Computed values

With rVV10, we obtain for SnPbGe2Se4 (Pm) a density of 5.989 g/cm³, a mean distance to the nearest neighbour of 2.727 Å, a lattice constant a of 4.523 Å, a lattice constant b of 4.141 Å, a lattice constant c of 11.65 Å and a β of the conventional cell of 90.41 °.
Calculations on Hf2O8SnZr (I-42m, #121) with GGA-PBE yield a density of 8.355 g/cm³, a mean distance to the nearest neighbour of 2.045 Å, a lattice constant a of 5.103 Å, a lattice constant c of 10.61 Å, a mean distance from Hf to its 4 nearest neighbours of 2.063 Å and a mean distance from Sn to its 4 nearest neighbours of 2.001 Å.